DFT results

compound  method  remark  result
interface between BaSi6 and 6H-SiC (000-1)  r2SCAN with HSE06 band edges  this method failed its lab check  Ec − EF at the interface 1.12 eV; EF − Ev at the interface 1.79 eV
CsCl-type SmRh (110)/monoclinic GaTe (20-1)  r2SCAN+rVV10 with HSE06 band edges  this method failed a lab check: a barrier's change between two metals on one substrate; 4f levels left out  Ec − EF at the interface 0.89 eV; EF − Ev at the interface 0.76 eV
interface between V2Ga5 and GaAs (110)  r2SCAN with HSE06 band edges  this method failed its lab check  Ec − EF at the interface 0.66 eV; EF − Ev at the interface 0.57 eV
P6/mmm TaB2(10-12) on R-3m CuRhO2(01-12)  r2SCAN+rVV10 with HSE06 band edges  this method failed a lab check: a barrier's change between two metals on one substrate  Ec − EF at the interface 0.79 eV; EF − Ev at the interface 1.50 eV
interface between Sc5Sn3 and AlN (0001)  r2SCAN with HSE06 band edges  this method failed its lab check  Ec − EF at the interface 2.29 eV; EF − Ev at the interface 3.31 eV
HfB2 on Si(111)  r2SCAN with HSE06 band edges  this method failed its lab check  Ec − EF at the interface 0.47 eV; EF − Ev at the interface 0.65 eV
interface between VNi2Ga and β-Ga2O3 (100)  r2SCAN with HSE06 band edges  this method failed its lab check  Ec − EF at the interface 0.20 eV; EF − Ev at the interface 3.99 eV
interface between Pt2Si and InP (100)  r2SCAN with HSE06 band edges  this method failed a lab check: a barrier's change between two contacts on one III–V crystal; this method failed a lab check: a barrier's change between two nitrides or other such compounds on Si or Ge  Ec − EF at the interface 0.45 eV; EF − Ev at the interface 0.88 eV
orthorhombic AuSn4 (010)/rutile CoF2 (110)  r2SCAN+rVV10 with HSE06 band edges  this method failed a lab check: a barrier's change between two metals on one substrate  Ec − EF at the interface 2.03 eV; EF − Ev at the interface 2.94 eV
V2Ga5 on AlGaSb2(001)  r2SCAN with HSE06 band edges  this method failed its lab check  Ec − EF at the interface 0.56 eV; EF − Ev at the interface 0.29 eV
In (101) on rhombohedral perovskite-structured LaAlO3 (10−14)  r2SCAN+rVV10 with HSE06 band edges  -  Ec − EF at the interface 1.22 eV
I4/mcm CuAl2(110) on C2/m SrBi2O4(100)  r2SCAN+rVV10 with HSE06 band edges  this method failed a lab check: a barrier's change between two metals on one substrate  Ec − EF at the interface 0.89 eV; EF − Ev at the interface 2.64 eV
interface between HfRh and diamond (110)  r2SCAN with HSE06 band edges  this method failed its lab check  Ec − EF at the interface 4.35 eV; EF − Ev at the interface 0.95 eV
R-3m Ti8C5(0001) on Fm-3m BaS(100)  r2SCAN+rVV10 with HSE06 band edges  this method failed a lab check: a barrier's change between two metals on one substrate  Ec − EF at the interface 0.02 eV; EF − Ev at the interface 3.05 eV
Cu (111) on wurtzite-structured AlN (11−20)  r2SCAN+rVV10 with HSE06 band edges  -  Ec − EF at the interface 2.99 eV
P4/mmm TiAlN2(001) [rock salt (100)] on F-43m CdSe(110)  r2SCAN+rVV10 with HSE06 band edges  this method failed a lab check: a barrier's change between two metals on one substrate  Ec − EF at the interface -0.27 eV; EF − Ev at the interface 1.66 eV
interface between Ta2Si and Si (111), with interfacial H  r2SCAN with HSE06 band edges  this method failed its lab check  Ec − EF at the interface 0.54 eV; EF − Ev at the interface 0.58 eV
monolayer HfSe2 supported on TaS2  r2SCAN+rVV10 with HSE06 band edges  this method failed a lab check: a barrier's change between two contacts, against spectra  Ec − EF at the interface 1.111 eV; EF − Ev at the interface 0.025 eV
Cu (001) on In2O3 (110) (bixbyite type)  r2SCAN+rVV10 with HSE06 band edges  -  Ec − EF at the interface -0.04 eV
Pm-3n Cr3Si(100) on I4/mmm Ba2ZrS4(001)  r2SCAN+rVV10 with HSE06 band edges  this method failed a lab check: a barrier's change between two metals on one substrate  Ec − EF at the interface -1.06 eV; EF − Ev at the interface 2.42 eV
interface between Zr6FeAl2 and 4H-SiC (000-1)  r2SCAN with HSE06 band edges  this method failed its lab check  Ec − EF at the interface 2.42 eV; EF − Ev at the interface 0.71 eV
Ta0.7Zr0.3O2.35/Ge heterojunction  r2SCAN with hybrid band edges  a learned potential made the glass; this method failed its lab check  conduction-band edge of Ta0.7Zr0.3O2.35 above that of Ge 1.791 eV; valence-band edge of Ge above that of Ta0.7Zr0.3O2.35 3.133 eV
cubic ZrMo2 (111)/orthorhombic PbO (100)  r2SCAN+rVV10 with HSE06 band edges  this method failed a lab check: a barrier's change between two metals on one substrate  Ec − EF at the interface 0.51 eV; EF − Ev at the interface 2.39 eV
marcasite-type NiSb2 (010)/orthorhombic Sr3Sn2O7 (001)  r2SCAN+rVV10 with HSE06 band edges  this method failed a lab check: a barrier's change between two metals on one substrate  Ec − EF at the interface 0.65 eV; EF − Ev at the interface 3.48 eV
interface between TiRh3 and AlP (110)  r2SCAN with HSE06 band edges  this method failed its lab check  Ec − EF at the interface 0.79 eV; EF − Ev at the interface 1.46 eV
monolayer MoS2 supported on NiAl (110)  r2SCAN+rVV10 with HSE06 band edges  this method failed a lab check: a barrier's change between two contacts, against spectra  Ec − EF at the interface 0.622 eV; EF − Ev at the interface 1.456 eV
interface between Ti3Ir and AlGaSb2 (001)  r2SCAN with HSE06 band edges  this method failed its lab check  Ec − EF at the interface 0.53 eV; EF − Ev at the interface 0.32 eV
interface between HfRh and Si (110)  r2SCAN with HSE06 band edges  this method failed its lab check  Ec − EF at the interface 0.49 eV; EF − Ev at the interface 0.63 eV
interface between Ho and AlN (10-10)  r2SCAN with HSE06 band edges  this method failed its lab check; 4f levels left out  Ec − EF at the interface 2.23 eV; EF − Ev at the interface 3.38 eV
interface between TiGa3 and Ga2AsP (001)  r2SCAN with HSE06 band edges  this method failed its lab check  Ec − EF at the interface 1.18 eV; EF − Ev at the interface 0.62 eV
interface between NiSi2 and Si (110), with interfacial Al  r2SCAN with HSE06 band edges  this method failed its lab check  Ec − EF at the interface 0.45 eV; EF − Ev at the interface 0.67 eV
interface between Hf4CuSi4 and 3C-SiC (110)  r2SCAN with HSE06 band edges  this method failed its lab check  Ec − EF at the interface 0.43 eV; EF − Ev at the interface 1.79 eV